First-principles data

1. monoclinic Mo$_{3}$WSe$_{4}$Te$_{4}$ [Cm]: HSE06+D3 average spacing between neighboring layers 6.773 Å
2. rhombohedral cadmium(II) bromide [R$\bar{3}$m], two-dimensional crystal, 2-layer: HSE06+D3 CBM depth below vacuum 3.8 eV
3. Ni$_{3}$Sr$_{2}$, slab cut parallel to the (110) plane, thickness ~9 Å, Ba replacing the outermost Sr atoms: DFT-PBEsol electronic DOS in a window of about ±0.2 eV centered on the Fermi energy 0.955 states/eV per atom
4. tetragonal Al$_{2}$InBN$_{4}$ [P$\bar{4}$2m], substitutional titanium on the indium site, substituted fraction x = 1/8: DFT-r2SCAN lattice parameter a 4.389 Å, lattice constant c 4.291 Å, mean dopant-site bond length (CN = 4) 1.888 Å, atomic volume change ΔΩ/Ω$_{0}$ 0.828 %
5. BaCuBSe3 [C2/m], (001) surface, 14.1 Å film: r2SCAN+D4+SOC (remark: doubtful: it includes the strain energy of another functional's geometry) γ$_{surf}$ 0.2 J m⁻²
6. orthorhombic Au$_{4}$CuPd$_{3}$ [Cmmm]: EAM (force field) G$_{VRH}$ 39.03 GPa, Hill-averaged Young's modulus 108.8 GPa, frequency of the highest optical mode at Γ in the computed cell 172.7 1/cm, formation energy referenced to the Cmmm phases of Pd$_{3}$Cu$_{5}$ and Pd$_{3}$Au$_{5}$ -36.91 meV per atom, Hill-averaged Poisson ratio 0.393, polycrystalline longitudinal elastic wave velocity v$_{l}$ 3.761 km/s
7. Fe2TiO5 [C2/c], Ni substituting for Fe, 1 in 8: optB88-vdW (remark: doubtful: it includes the strain energy of another functional's geometry) energy of substitution 1.8 eV
8. orthorhombic WNb [Amm2], (010) face, 9.6 Å slab: DFT-r2SCAN calculated VBM–CBM gap 0.0 eV
9. tetragonal HgCdTe$_{2}$ [I$\bar{4}$2d], (110) face, 11.5 Å slab: DFT-r2SCAN CBM depth below vacuum 4.1 eV
10. orthorhombic CdMg$_{3}$O$_{4}$ [Pmn2$_{1}$]: DFT-HSE06 calculated width of the largest electronic gap close to E$_{F}$ 3.739 eV, calculated occupied-unoccupied gap 3.739 eV
11. Y5Ru4Ni [P4/mmm], (110) surface, 9.5 Å film: DFT-r2SCAN work function 3.6 eV
12. trigonal Al$_{2}$GaAs$_{3}$ [P3m1], neutral aluminum vacancy (site 2 of 2), 24-atom simulation cell: DFT-PBEsol average outward movement of the atoms coordinating the defect site -0.223 Å, maximum atomic displacement in the host lattice 0.315 Å
13. rhombohedral GaRh$_{2}$Sc$_{4}$ [R$\bar{3}$m], substitutional aluminum on the gallium site, substituted fraction x = 1/4: DFT-HSE06 energy of substitution 0.3 eV
14. trigonal ZrHf$_{5}$C$_{3}$N$_{3}$ [P3m1], substitutional molybdenum on the hafnium site (site 3 of 5), substituted fraction x = 1/15: r2SCAN+SOC electronic DOS in a window of about ±0.4 eV centered on the Fermi energy 0.217 states/eV per atom
15. tetragonal Ca$_{2}$PoTe [P4/mmm]: DFT-HSE06 atomic volume 34 Å³/atom
16. tetragonal Ir$_{3}$Fe$_{13}$ [P4/mmm], neutral iron vacancy (site 2 of 4), 32-site supercell, μ_Ir at the Ir-rich limit: PET-OMat-S (machine-learned potential) E$_{form}$ 2.0 eV
17. orthorhombic perovskite magnesium metatitanate: DFT-HSE06 calculated VBM–CBM gap 4.0 eV [experiment: MgTiO3 (geikielite, R-3): band gap 3.7 eV]
18. cubic AlIrTiMg [F$\bar{4}$3m], (110) face, 13.1 Å slab: PET-OMAD-S (machine-learned potential) γ$_{surf}$ 1.6 J m⁻²
19. ZrNbFe2P2 [Pmn21]: DFT-PBEsol atomic volume 13 Å³/atom
20. orthorhombic CdCaBaSb$_{2}$ [Cmc2$_{1}$], (100) face, 7.1 Å slab: DFT-r2SCAN calculated VBM–CBM gap 0.6 eV
21. tetragonal Zn$_{3}$CdS$_{2}$Se$_{2}$ [P$\bar{4}$m2], substitutional tellurium on the sulfur site, substituted fraction x = 1/8: DFT-HSE06 calculated width of the largest electronic gap close to E$_{F}$ 2.119 eV, calculated occupied-unoccupied gap 2.119 eV
22. orthorhombic cadmium(II) oxide [Pmmn]: PBE0 calculated width of the largest electronic gap close to E$_{F}$ 1.934 eV, calculated occupied-unoccupied gap 1.934 eV [experiment: CdO (Fm-3m): optical gap 2.3 eV (direct)]
23. trigonal ZrMgSb$_{2}$ [P$\bar{3}$m1], substitutional silver on the magnesium site, substituted fraction x = 1/9: DFT-r2SCAN energy of substitution 1.1 eV
24. rhombohedral BiCsSSe [R3m]: MACE-MPA-0 (machine-learned potential) incompressibility 33 GPa
25. Mg2Pb2TeSSe2 [P-1]: LAK (remark: doubtful: it includes the strain energy of another functional's geometry) E$_{f}$ -0.9 eV atom⁻¹
26. vanadium dioxide(R): WC electronic DOS in a window of about ±0.2 eV centered on the Fermi energy 0.490 states/eV per atom, electron spin polarization in an energy window around E$_{F}$ 97.02 %, maximum spin magnetic moment on a single atom 1.014 μB
27. rhombohedral RhRaF$_{6}$ [R$\bar{3}$m], (11$\bar{2}$0) face, 3.8 Å slab: DFT-PBEsol γ$_{surf}$ 0.2 J m⁻²
28. monoclinic GaIn$_{5}$Y$_{6}$ [C2/m]: r2SCAN+SOC electronic DOS in a window of about ±0.4 eV centered on the Fermi energy 0.526 states/eV per atom
29. CoPt5Ni4 [P4/mmm], Zn substituting for Pt (site 2 of 3), 10% Zn: DFT-r2SCAN electronic DOS in a window of about ±0.4 eV centered on the Fermi energy 0.965 states/eV per atom, electron spin polarization in an energy window around E$_{F}$ -57.89 %, total spin magnetic moment of the cell 13.14 μB, maximum spin magnetic moment on a single atom 2.124 μB
30. LaFeAl11 [P-1], neutral Al vacancy (next to 12 Al, 1 Fe and 1 La), 26-atom cell: DFT-r2SCAN average outward movement of the atoms coordinating the defect site -0.018 Å, maximum atomic displacement in the host lattice 0.203 Å
31. ZrB2 [P-3m1], Mo substituting for Zr, 1 in 18: DFT (LDA) electronic DOS in a window of about ±0.4 eV centered on the Fermi energy 0.158 states/eV per atom
32. 6H-silicon carbide [P6$_{3}$mc], substitutional copper on the silicon site (site 1 of 3), substituted fraction x = 1/24: DFT-PBEsol (remark: doubtful) total spin magnetic moment of the cell 1.029 μB